Calculations on the Sc6RuGe2(10-10) surface (space group P-62m) (12.5 Å film) with N12 (remark: doubtful: it includes the strain energy of another functional's geometry) yield a surface energy γ of 1.37 J m⁻².